{"compound": "monoclinic Ba5SnTe6", "space_group": "C2/m", "method": "r2SCAN+rVV10 and r2SCAN", "strongest IR peak position [cm^-1]": 112, "intensity of the strongest infrared line [km/mol]": 286, "total IR intensity [km/mol]": 2160, "highest polar LO phonon frequency [cm^-1]": 143}
{"compound": "orthorhombic Li3Sr2NbN4", "space_group": "Pnnm", "method": "r²SCAN", "strongest IR peak position [cm^-1]": 604, "intensity of the strongest infrared line [km/mol]": 1688, "total IR intensity [km/mol]": 8667, "highest polar LO phonon frequency [cm^-1]": 801}
{"compound": "orthorhombic SrYAl3O7", "space_group": "Cmm2", "method": "r²SCAN", "strongest IR peak position [cm^-1]": 760, "intensity of the strongest infrared line [km/mol]": 837, "total IR intensity [km/mol]": 7722, "highest polar LO phonon frequency [cm^-1]": 976}
{"compound": "monoclinic La2HfO5", "space_group": "C2/c", "method": "r²SCAN", "strongest IR peak position [cm^-1]": 251, "intensity of the strongest infrared line [km/mol]": 1947, "total IR intensity [km/mol]": 8316, "highest polar LO phonon frequency [cm^-1]": 630}
{"compound": "rhombohedral TlBiTe2", "space_group": "R-3m", "method": "r2SCAN+rVV10 and r2SCAN", "strongest IR peak position [cm^-1]": 57, "intensity of the strongest infrared line [km/mol]": 1560, "total IR intensity [km/mol]": 2006, "highest polar LO phonon frequency [cm^-1]": 130}
{"compound": "rhombohedral CdGa4P4S", "space_group": "R3m", "method": "r²SCAN", "strongest IR peak position [cm^-1]": 337, "intensity of the strongest infrared line [km/mol]": 1016, "total IR intensity [km/mol]": 3275, "highest polar LO phonon frequency [cm^-1]": 390}
{"compound": "tetragonal PaCl4", "space_group": "I41/amd", "method": "r2SCAN+rVV10 and HSE06", "strongest IR peak position [cm^-1]": 223, "intensity of the strongest infrared line [km/mol]": 669, "total IR intensity [km/mol]": 1312, "highest polar LO phonon frequency [cm^-1]": 308}
{"compound": "TlAsF6", "space_group": "R-3", "method": "r²SCAN", "strongest IR peak position [cm^-1]": 663, "intensity of the strongest infrared line [km/mol]": 759, "total IR intensity [km/mol]": 1711, "highest polar LO phonon frequency [cm^-1]": 719}
{"compound": "monoclinic BaCoTeO6", "space_group": "C2", "method": "r2SCAN+U and HSE06", "strongest IR peak position [cm^-1]": 434, "intensity of the strongest infrared line [km/mol]": 1029, "total IR intensity [km/mol]": 5422, "highest polar LO phonon frequency [cm^-1]": 720}
{"compound": "cubic Zr3N4", "method": "r²SCAN", "strongest IR peak position [cm^-1]": 256, "intensity of the strongest infrared line [km/mol]": 5376, "total IR intensity [km/mol]": 14878, "highest polar LO phonon frequency [cm^-1]": 635}
{"compound": "BaPdTe", "space_group": "I41md", "method": "r2SCAN+rVV10 and r2SCAN", "strongest IR peak position [cm^-1]": 102, "intensity of the strongest infrared line [km/mol]": 169, "total IR intensity [km/mol]": 269, "highest polar LO phonon frequency [cm^-1]": 162}
{"compound": "rhombohedral CuAl2Cr3Se8", "space_group": "R3m", "method": "r2SCAN and PBEsol+U", "strongest IR peak position [cm^-1]": 308, "intensity of the strongest infrared line [km/mol]": 1057, "total IR intensity [km/mol]": 3627, "highest polar LO phonon frequency [cm^-1]": 371}
{"compound": "Cs2Th(AsO4)2", "space_group": "I41/amd", "method": "r²SCAN", "strongest IR peak position [cm^-1]": 780, "intensity of the strongest infrared line [km/mol]": 3655, "total IR intensity [km/mol]": 8239, "highest polar LO phonon frequency [cm^-1]": 880}
{"compound": "triclinic RbSbS2", "space_group": "P-1", "method": "r2SCAN+rVV10 and r2SCAN", "strongest IR peak position [cm^-1]": 123, "intensity of the strongest infrared line [km/mol]": 386, "total IR intensity [km/mol]": 1287, "highest polar LO phonon frequency [cm^-1]": 365}
{"compound": "tetragonal K4Ru2OCl10", "space_group": "I4/mmm", "method": "r2SCAN+rVV10 and r2SCAN", "strongest IR peak position [cm^-1]": 319, "intensity of the strongest infrared line [km/mol]": 525, "total IR intensity [km/mol]": 1962, "highest polar LO phonon frequency [cm^-1]": 958}
{"compound": "rhombohedral CoPt3O8", "space_group": "R-3m", "method": "r2SCAN+rVV10 and HSE06", "strongest IR peak position [cm^-1]": 522, "intensity of the strongest infrared line [km/mol]": 3776, "total IR intensity [km/mol]": 7003, "highest polar LO phonon frequency [cm^-1]": 670}
{"compound": "CuSO4·5H2O", "space_group": "P-1", "method": "r2SCAN+rVV10 and HSE06", "strongest IR peak position [cm^-1]": 3315, "intensity of the strongest infrared line [km/mol]": 3594, "total IR intensity [km/mol]": 23108, "highest polar LO phonon frequency [cm^-1]": 3606}
{"compound": "orthorhombic MoN2F5", "space_group": "Immm", "method": "r2SCAN+U+rVV10 and HSE06", "strongest IR peak position [cm^-1]": 481, "intensity of the strongest infrared line [km/mol]": 702, "total IR intensity [km/mol]": 2169, "highest polar LO phonon frequency [cm^-1]": 770}
{"compound": "triclinic MgV5O12", "space_group": "P1", "method": "r2SCAN+U and HSE06", "strongest IR peak position [cm^-1]": 667, "intensity of the strongest infrared line [km/mol]": 5801, "total IR intensity [km/mol]": 22989, "highest polar LO phonon frequency [cm^-1]": 1041}
{"compound": "rhombohedral InAl3(BO3)4", "space_group": "R32", "method": "r²SCAN", "strongest IR peak position [cm^-1]": 1284, "intensity of the strongest infrared line [km/mol]": 9240, "total IR intensity [km/mol]": 17852, "highest polar LO phonon frequency [cm^-1]": 1453}
{"compound": "rhombohedral PbSb2Te4", "space_group": "R-3m", "method": "r2SCAN+rVV10 and r2SCAN", "strongest IR peak position [cm^-1]": 55, "intensity of the strongest infrared line [km/mol]": 3578, "total IR intensity [km/mol]": 5691, "highest polar LO phonon frequency [cm^-1]": 163}
{"compound": "tetragonal MgBeTe2", "space_group": "P-4m2", "method": "r2SCAN+rVV10 and r2SCAN", "strongest IR peak position [cm^-1]": 367, "intensity of the strongest infrared line [km/mol]": 929, "total IR intensity [km/mol]": 1548, "highest polar LO phonon frequency [cm^-1]": 468}
{"compound": "triclinic Li3AlMo2O6(AsO4)2", "space_group": "P-1", "method": "r²SCAN", "strongest IR peak position [cm^-1]": 693, "intensity of the strongest infrared line [km/mol]": 3156, "total IR intensity [km/mol]": 17783, "highest polar LO phonon frequency [cm^-1]": 1001}
{"compound": "orthorhombic Mg(XeF2)2(AsF6)2", "space_group": "Pbam", "method": "r2SCAN+rVV10 and r2SCAN", "strongest IR peak position [cm^-1]": 548, "intensity of the strongest infrared line [km/mol]": 975, "total IR intensity [km/mol]": 4815, "highest polar LO phonon frequency [cm^-1]": 761}